{"formula": "a-SiO2 (4.1 OH/nm²)", "case": "reaction [C4H7O2]* + Mo(CO)6 → [C4H7O2]Mo(CO)5* + CO at a full inhibitor layer of butanoic acid (bound by nPrCOOH + OH* → C4H7O2* + H2O; 3.4 per nm²), less one molecule per cell,, slab cell with a surface area of 1.45 nm²", "xc": "r2SCAN+rVV10", "remark": "an unconfirmed saddle; one patch of a glass that a learned potential made; the slab has a lower form", "Bader charge of the reacting O atom at the transition state [e]": -1.25, "Bader charge of the reacting Mo atom at the transition state [e]": 1.47, "Bader charge of the reacting C atom at the transition state [e]": 1.16}